L12 NiAu$_{3}$ (space group Pm$\bar{3}$m) / DFT-PBEsol / ΔE$_{f}$: 0.08 eV atom⁻¹
ordered GaTe$_{0.5}$Se$_{0.5}$ (space group P$\bar{6}$m2), pressurized to 2 GPa / PBE+D3(BJ) (remark: without LO-TO splitting) / ω$_{max}$(Γ): 308 1/cm
Mn$_{2}$Ir$_{3}$Pt$_{3}$B$_{2}$ (space group P4mm) / MACE-MPA-0 (machine-learned potential) (remark: without LO-TO splitting) / ω$_{max}$(Γ): 734 1/cm
CsLiPb$_{2}$Cl$_{6}$ (space group P4/mmm), pressurized to 6 GPa / DFT-PBE / computed E$_{g}$ (direct): 2.312 eV
HfTaMoC$_{3}$ (space group P$\bar{3}$m1), P$\bar{3}$m1 ordering, 33% unlike pairs / MACE-MPA-0 (machine-learned potential) / incompressibility: 330 GPa
AuCuSn$_{2}$ (space group C2/m), uniaxial ε_[001] = -3%, ε$_{⊥}$ = 0 / PET-OMAD-S (machine-learned potential) / elastic strain energy: 9.527 meV/atom / uniaxial stress (+ tensile, − compressive): -5.337 GPa
ordered Ga$_{0.75}$Al$_{0.25}$N (space group Cm) / DFT (LDA) / effective mass of electrons: 0.22 m₀
In$_{4}$Ga$_{2}$As$_{3}$Sb$_{3}$ (space group C2), uniaxial ε_[001] = +2.4%, ε$_{⊥}$ = 0 / PET-OMAD-S+D3(BJ) (machine-learned potential) / elastic strain energy: 3.656 meV/atom / uniaxial stress (+ tensile, − compressive): 1.717 GPa
Sn$_{3}$STe$_{2}$ (space group P$\bar{3}$m1), P$\bar{3}$m1 ordering, 17% unlike pairs / DFT-PBE / N(E) within ~0.4 eV of E$_{F}$: 0.083 states/eV per atom / E$_{rel}$ (reference: P$\bar{3}$m1 ordering, 33% unlike pairs): 0.479 meV/atom
ordered Cd$_{0.5}$Zn$_{0.5}$S (space group P3m1), +1.5% biaxial strain parallel to (11$\bar{2}$0) / DFT-PBEsol / effective mass of electrons: 0.14 m₀
CuGaS$_{2}$ (space group P3m1), -4.5% biaxial strain parallel to (0001) / DFT (LDA) (remark: doubtful) / N(E) within ~0.2 eV of E$_{F}$: 0.112 states/eV per atom
zinc blende Si$_{0.5}$Ge$_{0.5}$ / DFT-r2SCAN / density: 3.926 g/cm3 / average nearest-neighbor distance ⟨d$_{NN}$⟩: 2.401 Å / lattice parameter a: 5.544 Å / average distance from the Si site to its 4 nearest neighbors: 2.401 Å